With HSE06-D3(BJ)//r2SCAN+rVV10, we obtain for the reaction O-Si(NCO)3* + H2O → O-Si(NCO)2(OH)* + HNCO (co-reactant's ligand exchange; following O-H* + Si(NCO)4 → O-Si(NCO)3* + HNCO; the grafted Si is bonded to one O of the surface) on OH-functionalized amorphous SiO₂ (4.1 groups/nm²) (1.45 nm² cell) (remark: one patch of a glass that a learned potential made) a theoretical gap between the highest occupied and lowest unoccupied levels of the unreacted thin slab (surface states included) of 7.03 eV, an E_HOMO − E_vac of the slab before the reaction step of -8.86 eV, a slab LUMO energy relative to vacuum before the reaction step of -1.83 eV, a theoretical thin-slab Eg at the TS including surface states of 6.39 eV, a theoretical thin-slab band gap including surface states after the reaction and removal of any gaseous product of 7.37 eV and an ε_HOMO of the product slab relative to the vacuum level after removal of any volatile product of -8.93 eV.
With HSE06-D3(BJ)//r2SCAN+rVV10, we obtain for the etch step (*Ge)2(*GeBr)GeBr + Br2(g) → (*Ge)(*GeBr)GeBr2 + *GeBr (Br2 breaking the Ge-Ge back bond) on (100) germanium with a 2×1 dimer reconstruction and every dimer atom singly Br-terminated (1.28 nm² cell) (remark: its k-points omit Γ, so the gap may be too wide) a theoretical gap between the highest occupied and lowest unoccupied levels of the thin slab before reaction, including surface states of 1.64 eV, an E_HOMO − E_vac of the slab before reaction of -6.30 eV, a lowest unoccupied level of the slab relative to the vacuum level before reaction of -4.66 eV, a theoretical thin-slab band gap including surface states after the reaction step and removal of any gaseous product of 1.51 eV, a position of the slab's highest occupied electronic level after the step and loss of any gaseous product (vacuum level set to zero) of -6.34 eV and an E_LUMO of the reacted slab (E_vac = 0, any gas product removed) of -4.83 eV.
Calculations on the reaction Si-H* + Mg(EtCp)2 → Si-Mg(EtCp)* + EtCpH (ligand exchange on a hydrogen-ended surface) on H:Si(100)-2×1 with both atoms of every dimer singly terminated (1.18 nm² cell) with HSE06-D3(BJ)//r2SCAN+rVV10 (remark: its k-points omit Γ, so the gap may be too wide) yield a theoretical gap between the highest occupied and lowest unoccupied levels of the unreacted thin slab (surface states included) of 2.12 eV, an E_HOMO − E_vac of the slab before the reaction step of -5.50 eV, a slab LUMO energy relative to vacuum before the reaction step of -3.38 eV, a theoretical thin-slab Eg at the TS including surface states of 2.10 eV, a theoretical thin-slab band gap including surface states after the reaction and removal of any gaseous product of 2.13 eV and an ε_HOMO of the product slab relative to the vacuum level after removal of any volatile product of -5.16 eV.